Calculated properties

Task: estimate the rev-vdW-DF2 result for the band of the bend of OH bonded to Si (mixed with the Si-O stretch of OH bonded to Si; motion of the slab's own bonds; the 3rd highest in wavenumber of 4 such; one mode per cell) at the reacting site after the step O-Ru(C5H5)* + HCOOH → O-Ru(O2CH)* + CpH (earlier: RuCp2 binds at O-H and loses Cp as CpH) on OH-terminated α-cristobalite SiO2(101) with 4.9 single Si-OH groups per nm² (1.6 nm² cell) (remark: not checked against measurements; the product may have lower forms).
Answer: integrated IR absorption intensity per cell, polarised along the surface normal 1.8 km/mol

Q: What does r2SCAN+rVV10 give for the band of the symmetric Hf-C stretch of CH bonded to two C and Hf (one mode per cell) at the reacting site after the step HfCp(NMe2)3 → Hf(C5H5)(NMe2)2* + NMe2* on bare Si(100), with buckled dimers (p(2×2)) (1.2 nm² cell) (remark: not checked against measurements; the product may have lower forms)?
A: The integrated IR absorption intensity per cell, polarised along the surface normal is 0.3 km/mol.

Task: estimate the DFT (PBEsol) result for the band of the bend of CH bonded to two C and Pt (the 7th highest in wavenumber of 7 such; 2 modes per cell) at the reacting site after the step Pt(MeCp)Me3 → Pt(MeCp)Me2* + Me* on Ru(0001), with a quarter layer of O in hcp hollows (2×2) (1.0 nm² cell) (remark: not checked against measurements; the product may have lower forms).
Answer: integrated IR absorption intensity per cell, polarised along the surface normal 4.6 km/mol

Task: estimate the r2SCAN+rVV10 result for the band of the Hf-N stretch of NH2 bonded to Hf (mixed with the motion of the slab's own bonds; the higher in wavenumber of 2 such; one mode per cell) at the reacting site before the step N-HfCl(NH2)2* + NH3 → N-Hf(NH2)3* + HCl (earlier: HfCl4 binds at N-H and loses Cl as HCl, then NH3 replaces the grafted group's Cl with NH2, releasing HCl (twice)) on β-Si3N4(0001) with 6.0 NH2 and 6.0 NH per nm² (1.5 nm² cell) (remark: not checked against measurements; less sure, as it couples to atoms that were held).
Answer: integrated IR absorption intensity per cell, polarised along the surface normal 21 km/mol